Calculated properties

Calculations on Zn₂GaIn₃O₈ [R3̄m] (+2.4% biaxial strain in the (0001) plane, other dimensions held) with HSE06@PBE yield a theoretical smallest direct gap of 2.681 eV.